Simulation summary

## Mg3Ag2Al7 in R-3m, tin substituting for aluminum (7-fold site), substitution level 1/28
optB88-vdW results
remark: doubtful
electronic DOS in a window of about ±0.4 eV centered on the Fermi energy: 0.341 states/eV per atom

## Ce2Fe12Co5 in R-3m, neutral iron vacancy (9-fold site), 38-atom supercell
GGA-PBEsol results
remark: doubtful
electronic DOS in a window of about ±0.4 eV centered on the Fermi energy: 1.410 states/eV per atom
spin polarization P close to the Fermi level: -31.51 %
total spin moment per cell: 60.81 μ_B
maximum atom-resolved spin moment: 2.238 μ_B

## NbWGeSi3 in P4mm, neutral antisite tungsten on the niobium sublattice, 24-atom supercell
MS-PBEl results
electronic DOS in a window of about ±0.4 eV centered on the Fermi energy: 0.243 states/eV per atom

## Lu2PdPtSi2 in Pc
r2SCAN meta-GGA results
electronic DOS in a window of about ±0.4 eV centered on the Fermi energy: 0.512 states/eV per atom
enthalpy of mixing ΔH_mix from the I41md end members LuPtSi and LuPdSi: -0.732 meV per atom